An O atom (bonded to 2 In and 1 Ga; 3.87 Å from the defect) at interstitial H (charge -1; as H on metal; nearest metals In at 1.7 Å, Ga at 3.1 Å, Ga at 3.5 Å, Zn at 3.7 Å and Ga at 3.7 Å) in amorphous InGaZnO4 of low density (5.24 g/cm³) was studied in r2SCAN (remark: such values missed their lab check; a learned potential made the glass; usually not the lowest form at this charge), where its ¹⁷O quadrupolar coupling constant C_Q equals 3.95 MHz and its EFG asymmetry parameter η equals 0.69.